Calculated properties

| crystal | symmetry | case | method | peak figure of merit with holes at 600 K for the lattice scaled from 300 K |
|---|---|---|---|---|
| Sr$_4$ZrN$_4$ | No. 2 | - | derived from AMSET without the carriers' screening of phonons (r²SCAN's bands fitted to HSE06's, with spin-orbit coupling), and from the phonons' Boltzmann equation (r²SCAN) | 0.064 |
| chalcopyrite MgSnAs$_2$ | - | - | derived from AMSET without the carriers' screening of phonons (r²SCAN's bands fitted to HSE06's, with spin-orbit coupling), and from the phonons' Boltzmann equation (r²SCAN+rVV10) | 0.186 |
| ordered Mg$_{0.5}$Cd$_{0.5}$Te$_{0.5}$Se$_{0.5}$ | No. 160 | - | derived from AMSET without the carriers' screening of phonons (r²SCAN's bands fitted to HSE06's, with spin-orbit coupling), and from the phonons' Boltzmann equation (r²SCAN+rVV10) | 0.121 |
| KAlTe$_2$ | No. 140 | - | derived from AMSET without the carriers' screening of phonons (r²SCAN's bands fitted to HSE06's, with spin-orbit coupling), and from the phonons' Boltzmann equation (r²SCAN+rVV10) | 0.44 |
| Bi$_4$In$_2$S$_9$ | No. 165 | - | derived from AMSET without the carriers' screening of phonons (r²SCAN's bands fitted to HSE06's, with spin-orbit coupling), and from the phonons' Boltzmann equation (r²SCAN+rVV10) | 0.199 |
| Ga$_2$SiS | No. 122 | - | derived from AMSET without the carriers' screening of phonons (r²SCAN's bands fitted to HSE06's, with spin-orbit coupling), and from the phonons' Boltzmann equation (r²SCAN) | 0.406 |
| ZnInAsSe | No. 31 | temperature: 300 | derived from AMSET without the carriers' screening of phonons (r²SCAN's bands fitted to HSE06's, with spin-orbit coupling), and from the phonons' Boltzmann equation (r²SCAN+rVV10) | 0.155 |
| Mg3TeSe2 | Cmc21 | temperature: 600, bands: hse06, carriers: holes, doping: 19 | derived from AMSET without the carriers' screening of phonons (r²SCAN's bands fitted to HSE06's, with spin-orbit coupling), and from the phonons' Boltzmann equation (r²SCAN+rVV10) | 0.0407 |
| ordered Mg$_{0.4}$Cd$_{0.6}$Te$_{0.2}$S$_{0.8}$ | No. 119 | - | derived from AMSET without the carriers' screening of phonons (r²SCAN's bands fitted to HSE06's, with spin-orbit coupling), and from the phonons' Boltzmann equation (r²SCAN+rVV10) | 0.349 |
| Cd2SnSiAs4 | I-4 | - | derived from AMSET without the carriers' screening of phonons (r²SCAN's bands fitted to HSE06's, with spin-orbit coupling), and from the phonons' Boltzmann equation (r²SCAN+rVV10) | 0.53 |
| ordered CuIn$_{0.5}$Ga$_{0.5}$Te$_2$ | No. 82 | - | derived from AMSET without the carriers' screening of phonons (r²SCAN's bands fitted to HSE06's, with spin-orbit coupling), and from the phonons' Boltzmann equation (r²SCAN+rVV10) | 0.338 |
| SrAlSiN3 | Cc | temperature: 600, bands: hse06, carriers: holes, doping: 19 | derived from AMSET without the carriers' screening of phonons (r²SCAN's bands fitted to HSE06's, with spin-orbit coupling), and from the phonons' Boltzmann equation (r²SCAN) | 0.0197 |
| hexagonal antiperovskite Ba$_3$BiN | - | - | derived from AMSET without the carriers' screening of phonons (r²SCAN's bands fitted to HSE06's, with spin-orbit coupling), and from the phonons' Boltzmann equation (r²SCAN) | 0.338 |
| Sr3GeBr2 | C2/m | temperature: 600, bands: hse06, carriers: holes, doping: 19 | derived from AMSET without the carriers' screening of phonons (r²SCAN's bands fitted to HSE06's, with spin-orbit coupling), and from the phonons' Boltzmann equation (r²SCAN) | 0.457 |
| wurtzite CdSe | - | - | derived from AMSET without the carriers' screening of phonons (r²SCAN's bands fitted to HSE06's, with spin-orbit coupling), and from the phonons' Boltzmann equation (r²SCAN+rVV10) | 0.219 |
| Na2SiO3 | Cmc21 | - | derived from AMSET without the carriers' screening of phonons (r²SCAN's bands fitted to HSE06's, with spin-orbit coupling), and from the phonons' Boltzmann equation (r²SCAN) | 0.0288 |
| ordered CdSe$_{0.25}$S$_{0.75}$ | No. 31 | - | derived from AMSET without the carriers' screening of phonons (r²SCAN's bands fitted to HSE06's, with spin-orbit coupling), and from the phonons' Boltzmann equation (r²SCAN+rVV10) | 0.162 |
| CuPt-type In$_{0.5}$Ga$_{0.5}$P | - | - | derived from AMSET without the carriers' screening of phonons (r²SCAN's bands fitted to HSE06's, with spin-orbit coupling), and from the phonons' Boltzmann equation (r²SCAN+rVV10) | 0.083 |
| Li$_2$MgGeTe$_4$ | No. 82 | - | derived from AMSET without the carriers' screening of phonons (r²SCAN's bands fitted to HSE06's, with spin-orbit coupling), and from the phonons' Boltzmann equation (r²SCAN+rVV10) | 0.35 |
| Na2ZnPtO4 | P2/m | - | derived from AMSET without the carriers' screening of phonons (r²SCAN's bands fitted to HSE06's, with spin-orbit coupling), and from the phonons' Boltzmann equation (r²SCAN) | 0.051 |
| YNbNi2Sn2 | R3m | - | derived from AMSET without the carriers' screening of phonons (r²SCAN's bands fitted to HSE06's, with spin-orbit coupling), and from the phonons' Boltzmann equation (r²SCAN) | 0.509 |
| rocksalt BaTe | - | - | derived from AMSET without the carriers' screening of phonons (r²SCAN's bands fitted to HSE06's, with spin-orbit coupling), and from the phonons' Boltzmann equation (r²SCAN) | 0.0784 |
| CsKTe | No. 129 | - | derived from AMSET without the carriers' screening of phonons (r²SCAN's bands fitted to HSE06's, with spin-orbit coupling), and from the phonons' Boltzmann equation (r²SCAN+rVV10) | 0.128 |
| ordered Hg$_{0.25}$Cd$_{0.75}$S | No. 31 | - | derived from AMSET without the carriers' screening of phonons (r²SCAN's bands fitted to HSE06's, with spin-orbit coupling), and from the phonons' Boltzmann equation (r²SCAN) | 0.458 |